Calculated properties

According to harmonic transition-state theory on optB88-vdW//rev-vdW-DF2, the surface reaction AlH(CH3)Cl_ads → AlHCl_ads + CH3_ads at the Al/Ni-terminated (110) surface of NiAl (remark: the same calculation in rev-vdW-DF2 missed its lab check on barriers) has a log10 of the forward rate constant in s⁻¹ at 200 °C of 3.9, a log10 of the forward rate constant in s⁻¹ at 300 °C of 5.3, a log10 of the forward rate constant in s⁻¹ at 400 °C of 6.3, a 300 °C reverse rate constant per site at unit coverages, log10(k/s⁻¹) of 12.3 and a reactive sticking coefficient at 300 °C (log10) of 0.0.
According to rev-vdW-DF2, N-terminated ε-TaN(10-11) with one Ta atom 3.7 Å below the surface replaced by Br (Br relaxes off the site) (remark: this method missed its lab check on pure metals; metastable, as a structure with a displaced host atom lies over 1 eV lower) has a substitution energy of Br for Ta (Br referenced to gas-phase HBr minus ½ H2, Ta to solid Ta) of 9.05 eV.
At the r²SCAN level, H at the coincidence interface of Rh(111) with Ta-terminated WC-type TaN(0001) (most stable interstitial site, one solute atom per 1.00 nm², matched at 16:13 surface cells, rotated by 13.9°, TaN strained by 1.5% and 1.5%) (remark: not checked against measurements; an idealized interface, with no sites tried inside the TaN) shows a solute segregation energy, referenced to an interstitial site in bulk Rh (negative values favour segregation) of -0.49 eV.
According to rev-vdW-DF2, H2O(ads) on RhAl(110) with Al/Rh termination (remark: this method missed its lab check on binding energies) has a harmonic ΔG_ads at 200 °C, 10 Pa of 0.54 eV, a harmonic ΔG_ads at 300 °C, 10 Pa of 0.75 eV and a harmonic ΔG_ads at 400 °C, 10 Pa of 0.96 eV.
According to HSE06, the In interstitial in hafnon (HfSiO4) (in the lowest form on its migration path) (remark: a rival form or path lies close; not checked against measurements) has an algebraically smallest eigenvalue of P_ij, the elastic dipole tensor, in the +3 charge state with E_F at the valence-band edge (positive if the crystal expands) of 20.9 eV, a P_2 (principal elastic dipole components ordered P_1 ≤ P_2 ≤ P_3, positive = expansive), q = +3, E_F = E_VBM of 24.9 eV and a P_1 in the +3 charge state for E_F = E_v (elastic dipole principal values ordered P_1 ≥ P_2 ≥ P_3, positive for dilatation of the crystal) of 37.9 eV.
At the GGA-PBEsol level, monoclinic (P21/c) HfO2 with Al on 6.25% of the cation sites and compensating vacancies on 1.56% of the O sites (clamped to the polar phase's (111) plane at -2% biaxial strain, in its own lowest orientation, one quasi-random Hf30Al2O63 cell) (remark: not checked against measurements; the monoclinic phase is strongly distorted) shows a direction-averaged clamped-strain static permittivity of 20.8, a low-frequency clamped dielectric constant normal to the film, long axis at about 55° and twofold axis at about 55° to the normal, normal within its acute angle of 19.6, a mean optical dielectric constant of 4.84, an ε_min^S (static, smallest principal value) of 15.1, an intermediate principal static dielectric constant at constant strain of 20.5 and a greatest principal value of the static relative permittivity tensor at zero strain change of 26.8.
At the RPBE//rev-vdW-DF2 level, surface decomposition of SiClF3* to SiF3* + Cl* on the Si termination of CoSi2(111) shows a transition-state energy referenced to the vapour-phase reactant of 1.42 eV.
According to harmonic transition-state theory on rev-vdW-DF2, AlHI2_ads → AlHI_ads + I_ads on aluminum-terminated theta-phase CuAl2(001) (remark: this method missed its lab check on barriers) has a log10 of the forward rate constant in s⁻¹ at 200 °C of 10.8, a log10 of the forward rate constant in s⁻¹ at 300 °C of 11.1, a log10 of the forward rate constant in s⁻¹ at 400 °C of 11.3, a 300 °C reverse rate constant per site at unit coverages, log10(k/s⁻¹) of 11.0 and a reactive sticking coefficient at 300 °C (log10) of 0.0.